First-principles data

| formula | symmetry | system | method | ionization energy [eV] |
|---|---|---|---|---|
| LuOF(0001) surface | R-3m | 6.2 Å film | PBEsol+D3(BJ) | 6.45 |